{"formula": "bare copper(110)", "case": "(dimethylamino)trimethylsilane adsorbed, A = 1.08 nm² per cell", "xc": "r²SCAN+rVV10", "supercell dipole moment change due to adsorption, positive when the positive end points to the vacuum [e Å]": 0.72, "work function change upon adsorption [eV]": -1.24, "ΔE_ZPE of adsorption [eV]": 0.00, "entropy of adsorption in the harmonic approximation at 250 °C and 1 bar [J/(mol K)]": -191}
{"formula": "gas-phase dissociation nPrCHO → CH2CH2CHO + CH3", "case": "parent molecule: butanal", "xc": "B2GP-PLYP-D3(BJ)//ωB97X-D3(BJ)", "remark": "not checked against measurements", "ΔE_diss(0 K) [eV]": 3.67}
{"formula": "O interstitial in low-density amorphous InGaZnO4 (5.53 g/cm³)", "case": "at a site where it rests at charge 0 as a peroxide ion, with O bonded to Zn at 2.00 Å, Ga at 2.05 Å, In at 2.38 Å, and O bonded to Zn at 1.97 Å, Zn at 2.11 Å, Fermi level at the conduction band minimum, against ½O2", "xc": "DD-PBE0", "remark": "a learned potential made the glass; not checked against measurements, and a related check on crystals missed; one site in one model; includes a lasting rearrangement of the glass", "defect formation energy, q = -2 [eV]": -2.10}
{"formula": "unsupported monoclinic θ-Al2O3(100) film (C2/m, 6 cation layers)", "case": "indices based on a 11.8 × 2.9 × 5.6 Å unit cell, 2×1 supercell, coverage of 1 NH3 per 33 Å² on each side", "xc": "r²SCAN+rVV10", "remark": "not checked against measurements; sensitive to the arrangement of H; the k-mesh can miss a band edge", "electron affinity E_vac − EC (bulk EC, avg. of both faces) [eV]": -1.20}
{"formula": "NiI2* → NiI* + I* step on the Ni-terminated δ-Ni2Si(100) slab (axes b < a < c)", "xc": "optB88-vdW//rev-vdW-DF2", "remark": "this method puts whole depositions too far uphill", "reaction energy with each species adsorbed separately [eV]": -0.32}
{"formula": "bare RuAl(110) surface", "case": "O atom (bonded to 2 Al and 2 Ru of the surface) of reacted NO (split into N (on Al and Ru) and O (on Al and Ru)), surface coverage 1.00 nm⁻²", "xc": "PBEsol ΔSCF on r²SCAN+rVV10 geometries", "remark": "not checked against measurements; other products may be lower", "ΔEB(O 1s) relative to O bound to 2 H in H2O(g), with the adsorbate-free work function φ added to the Fermi-referenced EB [eV]": -5.30}
{"formula": "PH3 on clean TiN(100)", "case": "molecular adsorption, coverage 0.86 nm⁻²", "xc": "RPBE", "remark": "the program warned about an electronic state", "minimum P-Ti distance between adsorbate P and surface Ti [Å]": 2.75}
{"formula": "aqueous cleavage of the In-O bond of [In(OH)3-OSi(OH)3]⁻ (a cluster model of a silicate of In) by F⁻", "case": "3 added explicit waters, c(etchant) = 1 mol/L, via initial addition of the new group to the metal", "xc": "ωB97M-V/SMD//B3LYP-D4", "remark": "this method missed its lab check; continuum solvation is poor at so high a charge; the metal has fewer neighbors than in many solids, so may react far more easily than its film; the metal may hold too few waters; ωB97M-V's barriers on metals are below measured ones; forms with a further bridge, which can be much lower, were left out", "gas-phase electronic energy term in the Gibbs free energy barrier ΔG‡ at 25 °C [kJ mol⁻¹]": 174.0, "ΔΔG‡_solv (continuum model, 25 °C) [kJ mol⁻¹]": -208.8, "ZPE correction to the activation free energy at 25 °C [kJ mol⁻¹]": 3.7, "thermal enthalpy component of the free energy barrier at 25 °C [kJ mol⁻¹]": -10.7, "−TΔS‡ at 25 °C [kJ mol⁻¹]": 82.9}
{"formula": "carbon-doped oxide (SiCOH) with one CH3 for every three Si (amorphous Si30C10O55H30 model)", "case": "reaction Si-CH3 + HF → Si-F + CH4 of one molecule with one Si-CH3 bond, at one 1.84 Å Si–C linkage selected for a low-energy saddle point, target Si bonded to 3 O and 1 C, leaving C to 3 H and 1 Si, with Si–C–X angles of 110°, 111° and 112°", "xc": "r²SCAN on r²SCAN+rVV10 geometries", "remark": "the same calculation in r2SCAN+rVV10 missed its lab check on reaction energies; the glass is a bond-switching model", "energy of reaction (referenced to the free gas and pristine glass, with the byproduct desorbed to the gas phase, negative when favorable) [eV]": -1.77}
{"formula": "argon–yttrium neutral-atom pair in isolation", "case": "spin-polarized (unrestricted), lowest state found", "xc": "scalar-relativistic r²SCAN", "Nα − Nβ at R = 1.2 Å": 3, "Nα − Nβ at R = 1.3 Å": 1, "Nα − Nβ at R = 1.4 Å": 1, "Nα − Nβ at R = 1.5 Å": 1, "Nα − Nβ at R = 1.6 Å": 1, "Nα − Nβ at R = 1.8 Å": 1}
{"formula": "a-InGaO (In:Ga = 1:1)", "case": "O atom (bonded to 1 In and 2 Ga; 3.92 Å from the defect) at interstitial H (charge +1; as a hydroxyl; nearest metals Ga at 2.3 Å, Ga at 2.3 Å, Ga at 2.5 Å, Ga at 2.9 Å and In at 3.2 Å)", "xc": "r2SCAN meta-GGA", "remark": "such values missed their lab check; a learned potential made the glass", "electric quadrupole coupling constant C_Q of the O-17 nucleus [MHz]": 4.94, "ηQ": 0.41}
{"formula": "sphalerite-structure AlN:(Ca,Zr) with 4.17 at.% Ca and 4.17 at.% Zr relative to all cations", "case": "zero external stress, random alloy modelled by one Al44Ca2Zr2N48 SQS", "xc": "DFT (PBEsol)", "remark": "not checked against measurements", "energy difference from the wurtzite phase, E − E_wurtzite [meV per formula unit]": 67.8}